Simulation summary

tetragonal MgSr2TeO6 | PBE | mean atomic volume: 12.9 Å³ per atom
PbMnF4 in Cmc21 | PBE | site magnetic moment (max.): 4.06 Bohr magnetons | Js: 0.00 T | lowest energy among non-FM spin configurations, referenced to FM: -41 meV per magnetic atom
MnAg4O2 in R-3m | r2SCAN | mean atomic volume: 14.3 Å³ per atom
tetragonal Fe2V in I4/mmm, transition: Curie | PBE linear response | paramagnetic Curie temperature θp from linear-response theory: 927 K | width of the magnon spectrum calculated by linear response: 789 meV